Calculated properties

## tetragonal HfCoSi (P4/nmm, #129), (1 0 0) face, 11.1 Å thick film
DFT-LDA results
calculated band gap: 0.0 eV

## Sr4Zn3Ga (Pmm2), neutral Sr vacancy (next to 4 Ga and 3 Zn), 32-atom cell
r2SCAN meta-GGA results
mean outward shift of the defect site's first shell of neighbours: 0.047 Å
largest shift of a host atom: 0.325 Å

## cubic SrCaPtAu (F4̄3m, #216), (1 1 0) face, 10.2 Å thick film
r2SCAN meta-GGA results
mean distance to the nearest neighbour: 2.960 Å
distance between the film's outermost nuclei: 8.655 Å
shortest distance between two atoms: 2.894 Å

## Ba₃Al₂Sn₂, thin (100)-oriented layer, thickness ≈ 11 Å, In substituted for the outermost Al
rev-vdW-DF2 results
calculated band gap: 0.0 eV

## Zn2SiO4 (I-42m)
SCAN results
hole mass (harmonic mean over directions): 1.844 m_e

## orthorhombic In₂AlSb₃ (Imm2, #44)
PET-MAD-S 1.6 (machine-learned potential) results
volume: 33 Å³/atom

## rhombohedral CaMgSbI (R3̄m, #166), 2D sheet, layer number N = 1
HSE06+D3 results
cleavage energy: 0.1 J/m2

## Ag2S (P212121), (100) surface, 8.8 Å film
rMS-RPBEl results
calculated band gap: 1.5 eV
measured: bulk Ag2S (P21/c): band gap 0.9 eV (300 K)